BaPd2PSb [I4/mmm], neutral Pd monovacancy (next to 4 Sb), 30-atom cell, chemical potentials of the pure elements by r2SCAN+SOC (remark: doubtful: it includes the strain energy of another functional's geometry) => defect formation energy 1.0 eV
ordered Hf0.5Zr0.5Au [P4mm], neutral Hf-on-Zr antisite, 32-atom cell, chemical potentials of the pure elements by r2SCAN+rVV10 (remark: doubtful: it includes the strain energy of another functional's geometry) => defect formation energy 0.1 eV
Fe13Ga9 [C2/m], neutral H interstitial, 44-atom cell, Fe-rich by MACE-MPA-0 (machine-learned potential) => defect formation energy 0.4 eV
PdNi7 [Fm-3m], neutral Ni-on-Pd antisite, 32-atom cell, Ni-rich by PBEsol => defect formation energy 0.0 eV
Ca2MnPd9 [P4/mmm], neutral Ca-on-Pd antisite (site 2 of 4), 24-atom cell, chemical potentials of the pure elements by LDA (remark: doubtful: it includes the strain energy of another functional's geometry) => defect formation energy -1.1 eV
InGa4Al3N8 [Pm], neutral Ga-on-In antisite, 64-atom cell, from the pure elements by r²SCAN => defect formation energy -1.7 eV
BaRhBiO6 [P312], neutral Rh interstitial, 27-atom cell, chemical potentials of the pure elements by HSE06 (remark: doubtful: it includes the strain energy of another functional's geometry) => defect formation energy -4.0 eV
Ca2Pd4ZnSb3 [P-4m2], neutral Pd monovacancy (site 1 of 3), 30-atom cell, chemical potentials of the pure elements by SCAN+rVV10 (remark: doubtful: it includes the strain energy of another functional's geometry) => defect formation energy 1.3 eV